Computed values

Formula	Case	Method	Remark	Surface excess energy per unit area, averaged over the top and bottom surfaces and referenced to the crystal and free HF and H2O at 0 K [J/m^2]	Energy measured from bulk monoclinic (P21/c) and reservoirs of free HF and H2O at 0 K [meV per cation]
polar o-phase (Pca21) Hf0.5Zr0.5O2 (001) film with 4 layers of metal ions and vacuum on both sides	polar c axis, alternating Hf and Zr planes, 2 O per 26 Å² cell on each surface replaced by 2 F apiece, surfaces labeled by the as-cut polarization	one-shot HSE06 on r²SCAN+rVV10 orbitals and geometries	not checked against measurements; the film left that phase as it relaxed, and what it became depends on the search	-1.502	-553.2